DFT results

Crystal & Symmetry & Case & Theory & Remark & Result \\
\hline
tetragonal SrTiO3 & I4/mcm & Zn on Ti's site, charge -1, spin 1/2, about C1 symmetry, nucleus: O with 2 Ti at 1.98 to 2.10 Å and 3 Sr at 2.70 to 2.80 Å, 2.34 Å from the atom with the most spin & HSE06 & this charge is never the stable one; some of the distortion may be the host's own & a_iso(¹⁷O) -48.7 MHz; A_dip(¹⁷O) (A∥ = A_iso + 2A_dip) -65.6 MHz; ¹⁷O quadrupole coupling constant -6.84 MHz; asymmetry of the EFG tensor 0.34; site spin magnetisation (Voronoi-cell integration) 0.414 electrons; integrated s spin density inside the atomic PAW sphere 0.009 electrons \\
baddeleyite (ZrO2) & - & substitutional gallium impurity at the zirconium site, charge +2, spin 3/2, about C1 symmetry, nucleus: O with 1 Ga at 2.17 Å and 2 Zr at 2.29 to 2.36 Å, with the most spin & PBEsol on HSE06 geometries & a lower, rearranged state exists & a_iso(¹⁷O) -8.52 MHz; A_dip(¹⁷O) (A∥ = A_iso + 2A_dip) -26.9 MHz; ¹⁷O quadrupole coupling constant -7.39 MHz; site spin magnetisation (Voronoi-cell integration) 0.717 electrons \\
α-Al2O3 & #167 & substitutional technetium impurity at the aluminum site, charge +2, spin 1, about C1 symmetry, nucleus: O with 3 Al at 1.88 to 2.04 Å and 1 Tc at 1.93 Å, 1.93 Å from the atom with the most spin & r²SCAN on HSE06 geometries & in a test radical the isotropic part was over 25% off the all-electron value & a_iso(¹⁷O) -8.57 MHz; A_dip(¹⁷O) (A∥ = A_iso + 2A_dip) 5.11 MHz \\
B4 ZnO & - & substitutional sulfur impurity at the oxygen site neighboring a substitutional copper impurity at the zinc site, charge 0, spin 1/2, about Cs symmetry, nucleus: O with 1 Cu at 1.91 Å and 3 Zn at 1.96 to 1.98 Å, 1.91 Å from the atom with the most spin, mean of 2 alike & DD-PBE0 on HSE06 geometries & - & a_iso(¹⁷O) -21.8 MHz; A_dip(¹⁷O) (A∥ = A_iso + 2A_dip) -12.6 MHz; ¹⁷O quadrupole coupling constant 0.73 MHz; site spin magnetisation (Voronoi-cell integration) 0.069 electrons \\
α-quartz SiO2 & P3221 & S on O's site next to interstitial H, charge 0, spin 1/2, about C1 symmetry, nucleus: O with 2 Si at 1.61 Å, 2.55 Å from the atom with the most spin & HSE06 & this charge is never the stable one & a_iso(¹⁷O) -17.3 MHz; A_dip(¹⁷O) (A∥ = A_iso + 2A_dip) -2.43 MHz; ¹⁷O quadrupole coupling constant -5.47 MHz; asymmetry of the EFG tensor 0.17; site spin magnetisation (Voronoi-cell integration) 0.015 electrons; integrated s spin density inside the atomic PAW sphere 0.002 electrons \\
β-Ga2O3 & - & gallium self-interstitial neighboring a substitutional calcium impurity at the gallium site, charge +1, spin 1/2, on the Ga site with 6 O at a mean 2.00 Å, about C1 symmetry, nucleus: O with 4 Ga at 1.89 to 2.11 Å, 1.89 Å from the atom with the most spin & HSE06 & this charge is never the stable one & a_iso(¹⁷O) -74.1 MHz; A_dip(¹⁷O) (A∥ = A_iso + 2A_dip) -10.0 MHz; ¹⁷O quadrupole coupling constant 1.85 MHz; asymmetry of the EFG tensor 0.51; site spin magnetisation (Voronoi-cell integration) 0.066 electrons; integrated s spin density inside the atomic PAW sphere 0.008 electrons \\
HfSiO4 & #141 & oxygen monovacancy neighboring a substitutional lanthanum impurity at the hafnium site, charge 0, spin 1/2, about Cs symmetry, nucleus: O with 1 Si at 1.62 Å and 2 Hf at 2.13 to 2.29 Å, 1.62 Å from the atom with the most spin, mean of 2 alike & PBEsol on HSE06 geometries & this charge is never the stable one & a_iso(¹⁷O) -29.1 MHz; A_dip(¹⁷O) (A∥ = A_iso + 2A_dip) -9.81 MHz; ¹⁷O quadrupole coupling constant -2.79 MHz; site spin magnetisation (Voronoi-cell integration) 0.061 electrons \\
rutile GeO2 & #136 & substitutional palladium impurity at the germanium site, charge -1, spin 1/2, about C2h symmetry, nucleus: O with 2 Ge at 1.84 to 1.86 Å and 1 Pd at 1.99 Å, 1.99 Å from the atom with the most spin, mean of 2 alike & PBEsol on HSE06 geometries & - & a_iso(¹⁷O) -31.6 MHz; A_dip(¹⁷O) (A∥ = A_iso + 2A_dip) -5.38 MHz; ¹⁷O quadrupole coupling constant 8.71 MHz; site spin magnetisation (Voronoi-cell integration) 0.031 electrons \\
monoclinic HfO2 & #14 & substitutional zirconium impurity at the hafnium site neighboring a substitutional tin impurity at the hafnium site, charge -1, spin 1/2, about C1 symmetry, nucleus: O with 2 Hf at 2.01 to 2.10 Å and 1 Sn at 2.07 Å, 2.07 Å from the atom with the most spin & r²SCAN on HSE06 geometries & this charge is never the stable one; in a test radical the isotropic part was over 25% off the all-electron value & a_iso(¹⁷O) -63.2 MHz; A_dip(¹⁷O) (A∥ = A_iso + 2A_dip) -9.29 MHz \\
hexagonal La2O3 & - & oxygen monovacancy neighboring a substitutional hafnium impurity at the lanthanum site, charge -3, spin 1, on the O site with 4 La at a mean 2.39 Å, about Cs symmetry, nucleus: O with 4 La at 2.35 to 2.48 Å, 5.91 Å from the atom with the most spin & PBEsol on HSE06 geometries & the ground state is unsure & a_iso(¹⁷O) -2.79 MHz; A_dip(¹⁷O) (A∥ = A_iso + 2A_dip) -0.22 MHz; ¹⁷O quadrupole coupling constant -0.73 MHz; site spin magnetisation (Voronoi-cell integration) 0.005 electrons \\
HfZrO4 & Pc & Co on Hf's site, polar orthorhombic phase, Hf and Zr in alternate (001) planes, charge +1, spin 1, about C1 symmetry, nucleus: O with 1 Co at 1.85 Å and 2 Zr at 2.09 to 2.21 Å, 1.85 Å from the atom with the most spin & r²SCAN on HSE06 geometries & a lower, rearranged state exists; the ground state is unsure; in a test radical the isotropic part was over 25% off the all-electron value & a_iso(¹⁷O) -5.74 MHz; A_dip(¹⁷O) (A∥ = A_iso + 2A_dip) -8.01 MHz \\
MgO & Fm-3m & N on O's site next to a vacancy of O, charge 0, spin 1/2, about C2v symmetry, nucleus: O with 6 Mg at 2.06 to 2.14 Å, 3.68 Å from the atom with the most spin, mean of 4 alike & r²SCAN on HSE06 geometries & in a test radical the isotropic part was over 25% off the all-electron value & a_iso(¹⁷O) -8.10 MHz; A_dip(¹⁷O) (A∥ = A_iso + 2A_dip) -2.20 MHz \\